Computed values

formula & symmetry & theory & colour CIELAB (L*) & colour CIELAB (a*) & colour CIELAB (b*) & colour CIELAB (C*) \\
\hline
hexagonal TaPtSi & No. 189 & r2SCAN & 74 & -1 & 1 & 2 \\
MgPd2Sn & P4/mmm & r2SCAN & 80 & 4 & 20 & 20 \\